| Compound | Space group | Theory | Density of states within about 0.4 eV of the Fermi energy [states/eV per atom] | Largest local magnetic moment (spin contribution) [μ_B] | experiment |
|---|---|---|---|---|---|
| MnPd2 | Fmmm | DFT (LDA) | 0.641 | 3.470 | MnPd2 (orthorhombic, Pnma): ordered moment 4 μB (powder, for Mn, sample with 32 at% Mn, neutron diffraction) |